We ran HISS on a sheet of HfZrS2Se2 (space group Pm) (1 layer) and found that its computed lowest direct band-gap energy E_dir is 1.845 eV and its reciprocal of the direction-averaged inverse hole effective mass is 0.234 m_e.
When Pt₄RhTa₅ (space group P4/mmm) is calculated with PET-MAD-S 1.6 (machine-learned potential), the enthalpy of formation is -0.6 eV atom⁻¹.
When neutral interstitial Ba in BaCoSi (space group P4/nmm) (24-atom supercell, elemental reference states) is calculated with TM (remark: doubtful: it includes the strain energy of another functional's geometry), the E_f is 2.3 eV.
When neutral interstitial Rh in BaBiO₆Rh (space group P312) (27-atom supercell, elemental reference states) is calculated with vdW-DF2 (remark: doubtful: it includes the strain energy of another functional's geometry), the E_f is -2.2 eV.
When the (001) surface of Ag₅Pd₄ (space group I4/mmm) (slab thickness = 6.0 Å) is calculated with r2SCAN+D3(BJ), the γ_surf is 1.8 J m⁻².
We ran DFT (r2SCAN) on the (010) surface of Co₂Fe₅Mn (space group Cmm2) (slab thickness = 3.9 Å) and found that its electronic DOS in a window of about ±0.2 eV centered on the Fermi energy is 0.859 states/eV per atom, its near-EF spin polarization is -70.55 % and its highest spin moment of any atom is 3.948 μ_B.
We ran hybrid DFT (HSE06) on a neutral Al vacancy (next to 1 Ag, 6 Al and 4 Ni) in AgAl₆CuNi₂ (space group P3m1) (cell size N_atoms = 40) and found that its electronic DOS in a window of about ±0.4 eV centered on the Fermi energy is 0.172 states/eV per atom.
We ran r2SCAN+rVV10 on Hf4Ti15MnNb4N24 (space group I4mm) and found that its electronic DOS in a window of about ±0.4 eV centered on the Fermi energy is 0.400 states/eV per atom, its near-EF spin polarization is -1.39 % and its highest spin moment of any atom is 3.920 μ_B.
When the (101) surface of Al₂BaTe₄ (space group P4/nbm) (slab thickness = 5.2 Å) is calculated with hybrid DFT (HSE06), the γ_surf is 0.2 J m⁻².
When a neutral P vacancy (site 2 of 2) in cadmium pyrophosphate (space group P-1) (44-atom supercell, elemental reference states) is calculated with hybrid DFT (HSE06), the E_f is 11.5 eV.
We ran AM05 on CSi₄Ta₂Zr₄ (space group C2/m) (remark: doubtful: it includes the strain energy of another functional's geometry) and found that its alloy formation enthalpy from the C2/m parent compounds Zr₄Ta₂C₅ and Zr₄Ta₂Si₅ is 44.60 meV per atom.
We ran HLE16 on Rb substituting for K in K2RuF2Cl4 (space group C2/m) (1 in 8) and found that its cell spin magnetic moment is 7.998 μ_B and its highest spin moment of any atom is 1.733 μ_B.